Simulation summary

At the GGA-PBEsol level, the WMn2Al (110) surface in Fm-3m (8.3 Å film) shows a surface energy γ of 2.91 J m-2.
At the MACE-MPA-0 (machine-learned potential) level, Ti2VNb2Cr2 in C2/m shows a G_VRH of 27.01 GPa, an isotropic Young's modulus in the Voigt–Reuss–Hill (VRH) scheme of 76.64 GPa, a Γ-point frequency of the computational cell's topmost phonon branch of 253.4 cm^-1, an excess enthalpy over a mechanical mixture of C2/m Ti3Nb2Cr2 and C2/m V3Nb2Cr2 of 16.12 meV per atom, a Hill-averaged Poisson ratio of 0.419 and an aggregate compressional wave velocity VP of 5.345 km s⁻¹.
At the EV93 level, V substituting for Si (site 2 of 3) in orthorhombic BaSi2 in Pnma (1 in 16) shows a net spin magnetic moment per cell of 3 μB and a largest local spin magnetic moment μ_spin of 2.259 μB.
According to HSE06 hybrid DFT, MgSn2Pb2Se5 in Cm has a mass per unit volume of 6.576 g/cm^3, an average nearest-neighbor distance of 2.837 Å, a lattice constant a of 14.10 Å, a cell length b of 4.222 Å, a c lattice constant of 10.48 Å and a lattice angle β of the conventional cell of 119.9 °.
According to SevenNet-0 (machine-learned potential), the neutral point defect Mo_Si in TiMoSi in Pnma (24-atom cell, from the pure elements) has a defect formation enthalpy ΔHf of 2.72 eV.
At the rev-vdW-DF2 level, the (010) surface of YSeO3F in P21/m (3.5 Å film) (remark: doubtful: it includes the strain energy of another functional's geometry) shows a surface energy γ of 0.61 J m-2.
At the r2SCAN meta-GGA level, a neutral Cu interstitial in RbAuC2 in P4/mmm (32-atom cell) shows a largest host-atom relaxation distance of 0.982 Å.
According to TM, the point defect Ba_Rb (6-fold site) in Rb3RhH6 in Fm-3m (1 in 12) (remark: doubtful) has a net spin magnetic moment per cell of 0.333 μB and a largest local spin magnetic moment μ_spin of 0.043 μB.